DFT results

compound & symmetry & system & functional & result \\
\hline
HfSSe & #156 & P3m1 order with 50% unlike pairs & HSE06@PBE & calculated band-gap energy 1.35 eV \\
YNbO4 & P21/c & - & SevenNet-l3i5 (machine-learned potential) & lowest zone-centre optic mode frequency (negative when imaginary) -159.9 cm^-1 \\